Computed values

- ZrGeSi₄N₈ (Pm): PET-OMAD-S (machine-learned potential) Voigt–Reuss–Hill shear modulus 59.54 GPa, E_VRH 162.0 GPa, highest Γ-point phonon frequency of the simulation cell 1019 cm^-1, Poisson's ratio (Voigt–Reuss–Hill average) 0.361, polycrystalline P-wave velocity 8.389 km/s, speed of sound (shear waves, polycrystal) 3.915 km/s
- In₃PSb₂ (P3m1): PET-MAD-S 1.6 (machine-learned potential) Voigt–Reuss–Hill shear modulus 22.11 GPa, E_VRH 57.54 GPa, stiffness matrix element C11 80.87 GPa, stiffness matrix element C12 31.81 GPa, stiffness matrix element C13 29.43 GPa, stiffness matrix element C33 91.71 GPa
- Sn₃S₄Se₂ (C2/m): PET-MAD-S 1.6+D3(BJ) (machine-learned potential) Voigt–Reuss–Hill shear modulus 20.06 GPa, E_VRH 51.04 GPa, Poisson's ratio (Voigt–Reuss–Hill average) 0.272
- IrPtSi2 (Pmn21): PET-OMat-S (machine-learned potential) Voigt–Reuss–Hill shear modulus 95.96 GPa, E_VRH 248.6 GPa, Poisson's ratio (Voigt–Reuss–Hill average) 0.295, polycrystalline P-wave velocity 5.168 km/s, speed of sound (shear waves, polycrystal) 2.786 km/s, Debye temperature from elastic constants 376.4 K